1. missing O atom with 2 F atoms added, near the boundary of amorphous ZrO2 on amorphous SiO2, 0.3 Å into the amorphous ZrO2 from interface 1: HISS (remark: one site in one model; shallow levels aren't counted) q for E_VBM ≤ EF ≤ E_CBM in a-ZrO2 0.00 e